Computed values

crystal  system  functional  remark  electronic reaction energy [eV]  reaction free energy with each gas at 1 bar (200 °C) [eV]  reaction free energy with each gas at 1 bar (300 °C) [eV]  reaction free energy with each gas at 1 bar (400 °C) [eV]
reaction Mo(acac)3(g) + 9/2 HCHO(g) → Mo(s) + 9/2 C2H2(g) + 21/2 CO(g) + 21/2 H2(g)  acac: acetylacetonate  optB88-vdW//rev-vdW-DF2  this method missed its lab check, putting depositions too far uphill  22.54  6.05  3.21  0.35
reaction Ru(C2H5)Cp(CO)2(g) + 2 CH3OH(g) → Ru(s) + 7/2 C2H4(g) + 2 HCHO(g) + 2 CO(g)  -  rev-vdW-DF2  this method missed its lab check, putting depositions too far uphill  4.87  1.08  0.39  -0.28
reaction Rh(cod)Cp(g) + 69/2 O3(g) → Rh(s) + 13 CO2(g) + 69/2 O2(g) + 17/2 H2O(g)  cod: 1,5-cyclooctadiene  r2SCAN+rVV10//rev-vdW-DF2  this method missed its lab check, putting depositions too far uphill  -133.36  -147.18  -150.19  -153.12